Simulation summary

[DFT (PBEsol)] RbKAuAs [P21/m], -0.75% biaxial strain in the (010) plane (remark: doubtful): static k value = 13
[DFT (PBEsol)] rhombohedral Li7TaO6 [#146], +2.4% (0001) biaxial strain: static k value = 14
[DFT (r2SCAN)] tetragonal Cs5CuO2Te [#123], at p = 1 GPa (remark: doubtful): static k value = 9
[DFT (PBEsol)] orthorhombic BaMg2S3 [#71]: static k value = 15
[DFT (PBEsol)] monoclinic MgCdZnTe3 [#8]: static k value = 10
[r2SCAN+D3(BJ)] cubic K2SrOsO6 [#225] (remark: doubtful): static k value = 17
[DFT (PBEsol)] Bi2GeO5 [Cmc21], -0.75% biaxial strain in the (100) plane: static k value = 32
[DFT (PBEsol)] orthorhombic CsCuClBr [#63]: static k value = 7
[DFT (r2SCAN)] Ba4Sn2SeS7 [P1] (remark: doubtful: the cells may differ in a second way, such as a distortion that only some of them made, so their differences needn't come from the stated change): static k value = 13
[DFT (r2SCAN)] rhombohedral NaN3: static k value = 5; vs lab value: static permittivity = 6.4
[r2SCAN+D3(BJ)] tetragonal LaSbO4 [#88]: static k value = 19
[DFT (r2SCAN)] perovskite LaYO3: static k value = 39; vs lab value: LaYO3 (Pnma): static permittivity = 29 (film, La2O3 and Y2O3 combined 1:1)
[DFT (PBEsol)] trigonal Mg2Zn2SSe3 [#156], -1% uniaxial strain parallel to [11-20]: static k value = 9
[DFT (PBEsol)] monoclinic Lu2BiAsO8 [#5]: static k value = 20
[DFT (r2SCAN)] rhombohedral LiSc2NbO6 [#146]: static k value = 20
[DFT (PBEsol)] monoclinic RbNaZnS2 [#15], with the lattice vectors of CsNaZnS2: static k value = 12
[DFT (PBEsol)] tetragonal CuInGeS4 [#82] (remark: doubtful): static k value = 11
[DFT (PBEsol)] orthorhombic ordered Ba0.25Sr0.75S [#65]: static k value = 13
[DFT-LDA] cubic Ca2RuH6 [#225]: static k value = 11
[DFT (r2SCAN)] orthorhombic GaAl4PAs4 [#44], at p = 1.5 GPa: static k value = 10
[DFT (PBEsol)] monoclinic BaSrTa4O12 [#10]: static k value = 42
[DFT (r2SCAN)] monoclinic Cd6S2TeSe3 [#8] (remark: doubtful): static k value = 10
[DFT-LDA] cubic Ba2RhTaO6 [#225] (remark: doubtful): static k value = 19
[DFT (PBEsol)] BiAsTe3 [P21/m] (remark: doubtful): static k value = 81